compound & method & remark & result \\
\hline
dissociation of adsorbed BHF into adsorbed BH and F on Mo(321) & r2SCAN+rVV10//rev-vdW-DF2 & the same calculation in rev-vdW-DF2 missed its lab check & activation energy from the adsorbed reactant 0.34 eV \\
dissociation of adsorbed CH₃CHC into adsorbed CH₂CHC and H on Ru(101̄1) & r2SCAN+rVV10//rev-vdW-DF2 & the same calculation in rev-vdW-DF2 missed its lab check & activation energy from the adsorbed reactant 0.22 eV \\
dissociation of adsorbed CH₃CHO into adsorbed CH₃CO and H on Rh(111) & optB88-vdW//rev-vdW-DF2 & the same calculation in rev-vdW-DF2 missed its lab check; the saddle is mainly another motion than the bond's breaking & activation energy from the adsorbed reactant 0.25 eV; transition-state energy referenced to the vapour-phase reactant -0.75 eV \\